{"formula": "thermal ALD of NbSi2 on Si-terminated NbSi2(10-12) using Nb(CH3O)5 and then SiH3CH3", "case": "doses: 10 Pa for 2 s then 100 Pa for 10 s, with 5 s purges", "xc": "a mean-field microkinetic model on rev-vdW-DF2 (worse than guessing on published processes)", "remark": "this model missed its lab check; growth from the precursor alone may be false; the model has no sink for the precursor's carbon, so any that stays limits growth; saturation is unsure, as dense layers rebuild the surface; no growth of NbSi2, with solid C favoured; that may be false, as this functional puts deposition too far uphill; not yet steady", "net areal density of Nb atoms added per cycle at 300 °C [atoms/nm²]": 0.00, "net areal density of Si atoms added per cycle at 300 °C [atoms/nm²]": 0.00, "net areal density of Nb atoms added per cycle at 400 °C [atoms/nm²]": 0.00, "net areal density of Si atoms added per cycle at 400 °C [atoms/nm²]": 0.0098}